{"formula": "Au4Cu3", "sg": "Immm", "xc": "EAM (force field)", "remark": "doubtful: it relaxed to a cell whose proportions differ from the given one's by over 8%", "volume [Å³/atom]": 15}
{"formula": "Sc6AsP2Sb3", "sg": "C2/m", "case": "(010)-plane biaxial strain: -0.5%", "xc": "SevenNet-l3i5 (machine-learned potential)", "volume [Å³/atom]": 22}
{"formula": "CoPd4In5", "sg": "P4/mmm", "xc": "BEEF-vdW", "volume [Å³/atom]": 18}
{"formula": "Ti3Nb3Ge4", "sg": "Amm2", "case": "(001)-plane biaxial strain: -2%", "xc": "DFT (r2SCAN)", "volume [Å³/atom]": 16}